r²SCAN+rVV10 predicts that Cs2AuVS4 (Fddd) has a principal EFG component Vzz at the Au site of -13.8 ×10²¹ V/m² and an Au-site field-gradient asymmetry parameter of 0.08.
r2SCAN gives Ir2InB2 (I4/mmm) a principal EFG component Vzz at the Ir site of -4.98 ×10²¹ V/m², an Ir-site field-gradient asymmetry parameter of 0.00, an Ir quadrupolar coupling constant CQ (absolute value) of 98.2 MHz and a frequency of the uppermost Ir NQR line of 49.1 MHz.
r2SCAN predicts that Ca2Ir (C2/m) has a principal EFG component Vzz at the Ir site of 5.19 ×10²¹ V/m², an Ir-site field-gradient asymmetry parameter of 0.68, an Ir quadrupolar coupling constant CQ (absolute value) of 102 MHz and a frequency of the uppermost Ir NQR line of 55.1 MHz.
r2SCAN predicts that SrYPt2Zn2 (P-3m1) has a principal EFG component Vzz at the Pt site of 18.9 ×10²¹ V/m² and a Pt-site field-gradient asymmetry parameter of 0.00.
r2SCAN predicts that Zr2PdAu (Pmc2_1) has a principal EFG component Vzz at the Au site of 25.9 ×10²¹ V/m² and an Au-site field-gradient asymmetry parameter of 0.10.
r²SCAN+rVV10 predicts that Sr6IrAu (C2/m) has a principal EFG component Vzz at the Ir site of -1.15 ×10²¹ V/m², an Ir-site field-gradient asymmetry parameter of 0.82, an Ir quadrupolar coupling constant CQ (absolute value) of 22.6 MHz, a frequency of the uppermost Ir NQR line of 12.5 MHz, a principal EFG component Vzz at the Au site of -6.03 ×10²¹ V/m² and an Au-site field-gradient asymmetry parameter of 0.24.
r2SCAN predicts that Ba3PtSn3 (C2/m) has a principal EFG component Vzz at the Pt site of 19.7 ×10²¹ V/m² and a Pt-site field-gradient asymmetry parameter of 0.55.
r²SCAN+U gives AgCu2IrCl8 (P-1) a principal EFG component Vzz at the Ir site of 9.80 ×10²¹ V/m², an Ir-site field-gradient asymmetry parameter of 0.64, an Ir quadrupolar coupling constant CQ (absolute value) of 193 MHz and a frequency of the uppermost Ir NQR line of 103 MHz.
r2SCAN gives AgHg2BS4 (Pmn21) a principal EFG component Vzz at the B site of -0.065 ×10²¹ V/m², a B quadrupolar coupling constant CQ (absolute value) of 0.064 MHz and a frequency of the uppermost B NQR line of 0.037 MHz.
r2SCAN gives BaLa2Ir (R-3m) a principal EFG component Vzz at the Ir site of -4.80 ×10²¹ V/m², an Ir-site field-gradient asymmetry parameter of 0.00, an Ir quadrupolar coupling constant CQ (absolute value) of 94.7 MHz and a frequency of the uppermost Ir NQR line of 47.3 MHz.
r2SCAN gives BaPtZn2 (R3m) a principal EFG component Vzz at the Pt site of 30.3 ×10²¹ V/m² and a Pt-site field-gradient asymmetry parameter of 0.00.
r2SCAN gives LaGaIrO6 (P-31c) a principal EFG component Vzz at the Ir site of 2.89 ×10²¹ V/m², an Ir-site field-gradient asymmetry parameter of 0.38, an Ir quadrupolar coupling constant CQ (absolute value) of 56.9 MHz and a frequency of the uppermost Ir NQR line of 29.1 MHz.
r2SCAN predicts that CrFeIr2 (P4/mmm) has a principal EFG component Vzz at the Ir site of 9.98 ×10²¹ V/m², an Ir-site field-gradient asymmetry parameter of 0.00, an Ir quadrupolar coupling constant CQ (absolute value) of 197 MHz and a frequency of the uppermost Ir NQR line of 98.4 MHz.
r²SCAN+rVV10 gives PtAu2F8 (P-1) a principal EFG component Vzz at the Au site of -36.5 ×10²¹ V/m², an Au-site field-gradient asymmetry parameter of 0.15, an Au quadrupolar coupling constant CQ (absolute value) of 483 MHz and a frequency of the uppermost Au NQR line of 243 MHz.
r2SCAN predicts that Zr3IrAl3Si2 (P-62m) has a principal EFG component Vzz at the Ir site of -0.90 ×10²¹ V/m² and an Ir-site field-gradient asymmetry parameter of 0.00.
r2SCAN gives La2Pt4AuAl3 (P-4m2) a principal EFG component Vzz at the Au site of 0.05 ×10²¹ V/m² and an Au-site field-gradient asymmetry parameter of 0.00.
r2SCAN gives Ti6IrCu (I4/mmm) a principal EFG component Vzz at the Ir site of -15.9 ×10²¹ V/m², an Ir-site field-gradient asymmetry parameter of 0.00, an Ir quadrupolar coupling constant CQ (absolute value) of 315 MHz and a frequency of the uppermost Ir NQR line of 157 MHz.
r²SCAN+rVV10 predicts that IrAgBi6 (C2/m) has a principal EFG component Vzz at the Ir site of -4.45 ×10²¹ V/m², an Ir-site field-gradient asymmetry parameter of 0.38, an Ir quadrupolar coupling constant CQ (absolute value) of 87.9 MHz, a frequency of the uppermost Ir NQR line of 45.0 MHz, a principal EFG component Vzz at the Ag site of 1.85 ×10²¹ V/m² and an Ag-site field-gradient asymmetry parameter of 0.18.
r2SCAN gives Mg4PtAu (R-3m) a principal EFG component Vzz at the Pt site of -2.35 ×10²¹ V/m², a Pt-site field-gradient asymmetry parameter of 0.00, a principal EFG component Vzz at the Au site of 0.95 ×10²¹ V/m², an Au-site field-gradient asymmetry parameter of 0.00, an Au quadrupolar coupling constant CQ (absolute value) of 12.5 MHz and a frequency of the uppermost Au NQR line of 6.27 MHz.
r2SCAN gives HfZr2Au4Sn4 (I-42m) a principal EFG component Vzz at the Hf site of 0.174 ×10²¹ V/m², a Hf quadrupolar coupling constant CQ (absolute value) of 14.2 MHz and a frequency of the uppermost Hf NQR line of 3.04 MHz.
r2SCAN gives CuAgAu2 (I4/mmm) a principal EFG component Vzz at the Au site of 6.61 ×10²¹ V/m², an Au-site field-gradient asymmetry parameter of 0.00, an Au quadrupolar coupling constant CQ (absolute value) of 87.5 MHz and a frequency of the uppermost Au NQR line of 43.7 MHz.
r2SCAN gives Y2AuIn3 (Pmm2) a principal EFG component Vzz at the Au site of 31.7 ×10²¹ V/m², an Au-site field-gradient asymmetry parameter of 0.17, an Au quadrupolar coupling constant CQ (absolute value) of 419 MHz and a frequency of the uppermost Au NQR line of 210 MHz.
r2SCAN gives Ti2RhPt (P4/mmm) a principal EFG component Vzz at the Pt site of 3.42 ×10²¹ V/m² and a Pt-site field-gradient asymmetry parameter of 0.00.
r2SCAN gives Sr2IrPdN (P4/mmm) a principal EFG component Vzz at the Ir site of -63.1 ×10²¹ V/m² and an Ir-site field-gradient asymmetry parameter of 0.00.